{"compound": "A15 V3Sn", "space_group": "Pm-3n", "experiment": "formation enthalpy = -66.9 kJ/mol (cubic, 298 K)", "method": "PBEsol", "E_f [eV/atom]": -0.11}
{"compound": "AlB2-type YB2", "space_group": "P6/mmm", "method": "PET-OMAD-S (machine-learned potential)", "E_f [eV/atom]": -0.63}